| Crystal | Symmetry | Case | Method | Remark | Marcus capture barrier (hole capture at charge -1) [eV] |
|---|---|---|---|---|---|
| monoclinic zirconium dioxide | P2_1/c, No. 14 | point defect Ge_{Zr}, total magnetic moment 0 μB for q = 0 and 1 μB for q = -1 | DD-r²SCAN | one charge is never the lowest (negative U); the host also self-traps holes; from an extrapolated curve; such barriers missed their lab check, and real ones can be far lower | 0.75 |